Simulation summary

Ba2TlSbO6 in I4/m, no. 87 was studied in r2SCAN0+SOC, where its theoretical direct gap Eg,dir equals 2.628 eV.
Pb3Se2Te in P21/m, no. 11 was studied in GW (G₀W₀@r2SCAN), where its theoretical direct gap Eg,dir equals 0.951 eV.
Within B3LYP, RbNaMgO2 in C2/c, no. 15 is found to have a theoretical direct gap Eg,dir of 4.514 eV.
SrPbSn2O6 in R3, no. 146 was studied in DD-r2SCANH+SOC, where its theoretical direct gap Eg,dir equals 4.563 eV.
AlP in P42/mnm, no. 136 (ε_biax = -1.5% in the (100) plane) was studied in evGW@r2SCAN, where its theoretical direct gap Eg,dir equals 3.199 eV. When unstrained AlP (F-43m) is measured, the smallest direct gap is 3.56 eV (300 K).
Ca2Y2AgAuTe6 in Amm2, no. 38 (ε_biax = -2% in the (001) plane) was studied in HSE06, where its theoretical direct gap Eg,dir equals 1.306 eV.
Within PBEsol, LiTaOsSi in F-43m, no. 216 is found to have a theoretical direct gap Eg,dir of 1.704 eV.
InSbS3 in C2/m, no. 12 (ε_biax = -1% in the (100) plane) was studied in DD-RSH-CAM, where its theoretical direct gap Eg,dir equals 2.096 eV.
InGaAl4N3P3 in Cm, no. 8 (-3% uniaxial strain parallel to [100]) was studied in PBEsol, where its theoretical direct gap Eg,dir equals 0.535 eV.
Within GLLB-SC, VBiO5 in C2/c is found to have a theoretical direct gap Eg,dir of 2.439 eV.
Within r²SCAN, Pb3CdS2Se2 in R3m, no. 160 (-1.5% uniaxial strain parallel to [11-20]) is found to have a theoretical direct gap Eg,dir of 0.877 eV.
HfZrTiTeO5 in P1, no. 1 was studied in rVV10, where its theoretical direct gap Eg,dir equals 1.397 eV.
Within r²SCAN, MgZrSe2 in P63/mmc, no. 194 is found to have a theoretical direct gap Eg,dir of 1.064 eV.
Within PBEsol, MgPb2SSe2 in Cmc21, no. 36 (same cell size and shape as MgHg2SSe2) is found to have a theoretical direct gap Eg,dir of 0.593 eV.
Within GW (G₀W₀@HSE06), rock-salt CaTe in Fm-3m (at 1.5 GPa) is found to have a theoretical direct gap Eg,dir of 4.337 eV.
Within HSE06, Sc2InAl2N5 in R-3m, no. 166 is found to have a theoretical direct gap Eg,dir of 2.862 eV.
Be2SeTe in I-42d, no. 122 was studied in HSE06, where its theoretical direct gap Eg,dir equals 2.973 eV.
Within DD-RSH-CAM, Al3As2Bi in Imm2 is found to have a theoretical direct gap Eg,dir of 1.223 eV.
GaAlAsSb in P3m1 (at 6 GPa) was studied in PBEsol, where its theoretical direct gap Eg,dir equals 0.462 eV.
Within r2SCANh, Cs3Au2Br in Immm is found to have a theoretical direct gap Eg,dir of 3.472 eV.
Within TASK, OsAsSb in Pmn21, no. 31 is found to have a theoretical direct gap Eg,dir of 1.139 eV.
Within DSH, Ba6ZrSe8 in Fm-3m is found to have a theoretical direct gap Eg,dir of 3.554 eV.
In7AlSb8 in R3m, no. 160 was studied in PBE0-1/3, where its theoretical direct gap Eg,dir equals 1.416 eV.
Within HSE06+D3(BJ), Sb2S2Te in R-3m, no. 166 (ε_biax = +0.75% in the (0001) plane) is found to have a theoretical direct gap Eg,dir of 1.241 eV.
NaCaLuH6 in P-6 (at 10 GPa) was studied in HSE06, where its theoretical direct gap Eg,dir equals 4.824 eV.
MgHg3ZnTe5 in R3m, no. 160 was studied in HSE06, where its theoretical direct gap Eg,dir equals 0.520 eV and its mh* (harmonic average over directions) equals 0.126 m0.
MgSnAsP in I212121, no. 24 (same cell size and shape as MgGeAsP) was studied in DD-RSH-CAM, where its theoretical direct gap Eg,dir equals 1.797 eV.
Within r2SCAN+D3(BJ)-ATM, Ga4C3 in R-3m (on the lattice of Al4C3) is found to have a theoretical direct gap Eg,dir of 1.876 eV.
CsKNa2Te2 in P4mm, no. 99 (ε_biax = +2.4% in the (110) plane) was studied in r²SCAN, where its theoretical direct gap Eg,dir equals 2.381 eV.
Within PBEsol, Ca3SnSe4 in P4/mmm, no. 123 is found to have a theoretical direct gap Eg,dir of 0.269 eV.
BaCa2Bi2 in P-3m1 was studied in HSE06, where its theoretical direct gap Eg,dir equals 1.654 eV and its mh* (harmonic average over directions) equals 0.333 m0.
Within HSE06, Ge2CN4 in Aea2, no. 41 is found to have a theoretical direct gap Eg,dir of 5.269 eV.